DFT results

optB88-vdW//rev-vdW-DF2 run on NH3 adsorbed on Ru(0001) precovered with 1.9 chd per nm², 1.59 nm² cell, chd: 1,3-cyclohexadiene (remark: the same calculation in rev-vdW-DF2 missed its lab check on clean surfaces; the clean surface's cell may differ in width) finished: change in E_ads with respect to the pristine surface (positive = less strongly bound) = 0.23 eV
PBEsol on r2SCAN+rVV10 geometries run on perovskite SrHfO3 with 2 Ga for Hf and 1 O vacancy in 8 formula units, lowest arrangement found, stress-free, space group Amm2, pseudocubic axes a ≤ b ≤ c (remark: not checked against measurements) finished: site-averaged aa component of the Ga Born effective charge tensor = 3.78 e, average Born effective charge of Ga along the b axis = 3.78 e, mean gallium Born dynamical charge along c = 2.23 e, site-averaged aa component of the O Born effective charge tensor = -2.65 e, average Born effective charge of O along the b axis = -2.65 e, mean oxygen Born dynamical charge along c = -2.56 e
LAK on r2SCAN geometries run on a-InGaO (In:Ga = 2:1), O atom (bonded to 2 In and 1 Ga at 1.84 to 2.18 Å), quenched, defect-free, sample ID 2 (remark: such values missed their lab check; a learned potential made the glass) finished: ¹⁷O quadrupolar coupling constant C_Q = 5.35 MHz
r2SCAN+rVV10 on rescaled rev-vdW-DF2 geometries run on one Ag dopant at a first-layer Rh lattice site of the Rh(100) slab (remark: the same calculation in rev-vdW-DF2 missed its lab check on pure metals) finished: E_sub (Ag replacing Rh, solid Ag and Rh as references) = -0.20 eV, ΔE_seg (this site minus the equivalent site at 3.7 Å depth) = -1.31 eV